Crystal, Space group, System, Theory, Surface energy per unit area [J m⁻²]
HfTa2Si6, C222, "(001) facet, 13.3 Å thick layer", DFT (PBEsol), 2.6